Calculated properties

At the r2SCAN level, BaAuGe<sub>3</sub> in I4mm shows a density ρ of 8.070 g/cm^3, a mean distance to the closest neighbouring atom of 2.794 Å, a unit cell dimension a of 4.689 Å, a lattice parameter c of 10.34 Å and an average distance between Ge and its 4 nearest neighbours of 2.672 Å.
According to r2SCAN, Cu2MgCl4 in P-42m has a density ρ of 3.141 g/cm^3, a mean distance to the closest neighbouring atom of 2.327 Å, a unit cell dimension a of 5.384 Å, a lattice parameter c of 5.347 Å and a mean bond length between the Mg site and its 4 nearest neighbours of 2.355 Å.
At the PBEsol level, NaIH6 in R-3m shows a density ρ of 1.739 g/cm^3, a mean distance to the closest neighbouring atom of 1.952 Å and an average distance from the H site to its first coordination shell of 1.902 Å.
According to r2SCAN, Mg<sub>2</sub>PtZn in P6<sub>3</sub>/mmc has a density ρ of 7.276 g/cm^3, a mean distance to the closest neighbouring atom of 2.663 Å, a unit cell dimension a of 4.418 Å, a lattice parameter c of 8.348 Å and a mean bond length between the Zn site and its 3 nearest neighbours of 2.550 Å.
According to r2SCAN, barium iron tantalate in Fm-3m (remark: not the ground state) has a density ρ of 7.546 g/cm^3, a mean distance to the closest neighbouring atom of 2.179 Å, a unit cell dimension a of 8.116 Å and a mean bond length between the Fe site and its 6 nearest neighbours of 2.059 Å.
According to r2SCAN, Ti3RhAl3Sn2 in P-62m has a density ρ of 5.901 g/cm^3, a mean distance to the closest neighbouring atom of 2.600 Å, a unit cell dimension a of 6.890 Å, a lattice parameter c of 3.866 Å and a mean bond length between the Ti site and its 11 nearest neighbours of 2.980 Å.
At the r2SCAN level, HfZrO4 in P-4m2 (1 + 1 superlattice) shows a density ρ of 8.249 g/cm^3, a mean distance to the closest neighbouring atom of 2.067 Å, a unit cell dimension a of 3.589 Å, a lattice parameter c of 5.215 Å, an average distance between Hf and its 4 nearest neighbours of 2.063 Å and an average distance between Zr and its 4 nearest neighbours of 2.070 Å.
According to r2SCAN, In<sub>5</sub>Sb<sub>3</sub>As<sub>2</sub> in C2 has a density ρ of 5.583 g/cm^3, a mean distance to the closest neighbouring atom of 2.709 Å, a unit cell dimension a of 14.23 Å, a b of 6.382 Å, a lattice parameter c of 10.07 Å and a β (conventional cell) of 134.9 deg.